Computed values

Q: What does rev-vdW-DF2//r2SCAN+rVV10 give for the reaction [C2H2N3]* + HfCp(NMe2)3 → NMe2* + [C2H2N3]Hf(C5H5)(NMe2)2 (HfCp(NMe2)3 = (cyclopentadienyl)tris(dimethylamido)hafnium) at a full inhibitor layer of 1,2,4-triazole (bound by triazole + OH* → C2H2N3* + H2O; 3.4 per nm²), less one molecule per cell, on a-SiO2 (4.1 OH/nm²) (slab cell with a surface area of 1.45 nm²) (remark: not checked against measurements; a higher saddle may lie on the way; an unconfirmed saddle; one patch of a glass that a learned potential made; the slab has a lower form)?
A: The ETS relative to the separated reactants is -0.20 eV and the ETS − EIS, with the adsorbed state as initial state (IS) is 0.65 eV.

Q: What does DFT (r2SCAN) give for a freestanding 0.61 nm (111) film of cobalt disilicide (space group Fm-3m) (6 atomic layers, Si termination top and bottom, bulk-truncated d12(Si–Co) = 0.77 Å, ordered F adatoms (8.2 nm⁻²) on the top face only)?
A: The geometry-optimised interlayer separation (layers 1 and 2 from the top) is 0.653 Å, the geometry-optimised interlayer separation (layers 2 and 3 from the top) is 0.572 Å and the geometry-optimised interlayer separation (layers 3 and 4 from the top) is 1.672 Å.

Task: estimate the HSE06 ΔSCF result for a Si atom (bonded to 4 O at 1.60 to 1.65 Å; 6.7 Å into the amorphous SiO2 from the interface) in a stack of m-HfO2(001) on a-SiO2 (remark: atoms' shifts narrowly missed their lab check; one small model of the interface; the frozen core made Si's shifts 12% too large in test molecules).
Answer: ΔBE(Si 2p) vs. the amorphous SiO2 interior mean 0.03 eV

Task: estimate the one-shot HSE06 on r2SCAN+rVV10 orbitals and geometries result for a free-standing (011) slab of polar orthorhombic (Pca21) ZrO2 with 8 cation layers (polar c axis, F⁻ adsorption on the positive face and F-for-O substitution on the negative face, 2 of each per 38 Å² surface cell) (remark: not checked against measurements).
Answer: parent bulk phase energy with the monoclinic (P21/c) bulk set to zero 62.4 meV per cation

Task: estimate the B2GP-PLYP-D3(BJ)//ωB97X-D3(BJ) result for dissociative electron ionisation of an isolated MnH(CO)5 molecule into Mn(CO)5⁺, atomic hydrogen and 2 outgoing electrons (remark: not checked against measurements).
Answer: 0 K thermochemical threshold energy 11.03 eV

Q: What does DFT (r2SCAN) give for an O atom (bonded to 1 In and 2 Ga; 2.78 Å from the defect) at an O vacancy holding two H (charge 0; as two H on metals; the missing O was bonded to 3 In and 1 Ga; nearest metals Ga at 1.9 Å, In at 2.3 Å, In at 2.4 Å, In at 2.8 Å and In at 3.6 Å) in low-density a-InGaZnO4 (ρ = 5.53 g/cm³) (remark: not checked against measurements; a learned potential made the glass; includes a lasting rearrangement of the glass; with the core hole its sign may differ)?
A: The initial-state contribution to the O 1s binding energy shift from the average over O atoms in the defect-free film is 0.45 eV and the O 1s BE shift (initial state only, same atom, defective minus pristine) is -0.15 eV.

Task: estimate the DFT (r2SCAN) result for the N–vacancy pair moving on the O sublattice in o-hafnia (space group Pca2_1) (path: the lowest for long-range travel along one line, charge +1) (remark: not checked against measurements).
Answer: migration barrier 1.25 eV

Q: What does CCSD(T)//ωB97X-D3(BJ) give for gaseous IrS2 (name: iridium disulfide) (remark: not checked against measurements; lacks the spin-orbit correction)?
A: The vertical first electron affinity is 2.77 eV.

Task: estimate the r2SCAN+rVV10 result for a (210)-cut slab of B1-MgO (Fm-3m) with 16 cationic layers and vacuum on both sides (clean slab) (remark: the same calculation in HSE06 missed its lab check; the k-mesh can miss a band edge).
Answer: IP (bulk VBM, average of both sides) 5.61 eV

Q: What does DFT (r2SCAN) give for an In atom (bonded to 6 O and 1 H; to 6 O without the defect; 2.02 Å from the defect) at interstitial H (charge -1; as H on metal; nearest metals In at 1.8 Å, In at 2.0 Å, In at 2.2 Å, In at 3.0 Å and In at 3.4 Å) in amorphous In2O3 (remark: such values missed their lab check, which had only other elements; a learned potential made the glass; usually not the lowest form at this charge; includes a lasting rearrangement of the glass)?
A: The QCC C_Q for In-115 is -252 MHz and the quadrupole asymmetry parameter η is 0.65.

Q: What does HISS give for interstitial O2 in a-InGaZnO with In:Ga:Zn = 10:1:1 (at a site beside a void where it rests at charge 0 as a triplet O2 molecule, with O bonded to In at 2.61 Å, and O bonded to Zn at 2.40 Å) (remark: a learned potential made the glass; not checked against measurements, and a related check on crystals missed; one site in one model)?
A: The effective correlation energy U_eff is 0.15 eV.

Q: What does ωB97M-V//r2SCAN+rVV10 give for the reaction Ru(dmbd)(CO)3 → Ru(dmbd)(CO)2* + CO (Ru(dmbd)(CO)3 = tricarbonyl(2,3-dimethylbutadiene)ruthenium) at a full inhibitor layer of acetylacetone (enol) (bound by Hacac + NH2* → C5H7O2* + NH3; 3.4 per nm²), less one molecule per cell, on a-Si3N4 with 4.3 NH2/nm² and 4.3 NH/nm² (slab cell with a surface area of 1.16 nm²) (remark: not checked against measurements; a spectator ligand has slipped on or left its metal; its edge-sharing tetrahedra may be unusually reactive; one patch of a glass that a learned potential made; the slab has a lower form)?
A: The E(separated products) − E(separated reactants) is 1.92 eV.